cubic Al₃Sc in Pm3̄m, Sb in solid solution, rich limits set by the pure elements or spontaneous vacancies, ignoring other compounds; PBEsol on r²SCAN geometries (remark: the same calculation in r2SCAN missed its lab check); activation energy for Al-vacancy-mediated diffusion at equilibrium under Al-rich conditions, referenced to the most stable site: 2.25 eV; activation energy for Al-vacancy-mediated diffusion at equilibrium under Sc-rich conditions, referenced to the most stable site: 1.62 eV
cubic PtAl₂ in Fm3̄m, Co in solid solution, rich limits set by the pure elements or spontaneous vacancies, ignoring other compounds; optB86b-vdW on r²SCAN geometries (remark: the same calculation in r2SCAN missed its lab check); activation energy for Al-vacancy-mediated diffusion at equilibrium under Pt-rich conditions, referenced to the most stable site: 2.01 eV; activation energy for Al-vacancy-mediated diffusion at equilibrium under Al-rich conditions, referenced to the most stable site: 5.98 eV
tetragonal NbAl₃ in I4/mmm, Pd in solid solution, rich limits set by the pure elements or spontaneous vacancies, ignoring other compounds; PBEsol on r²SCAN geometries (remark: the same calculation in r2SCAN missed its lab check); activation energy for Al-vacancy-mediated diffusion at equilibrium under Nb-rich conditions, referenced to the most stable site: 3.92 eV; activation energy for Al-vacancy-mediated diffusion at equilibrium under Al-rich conditions, referenced to the most stable site: 5.42 eV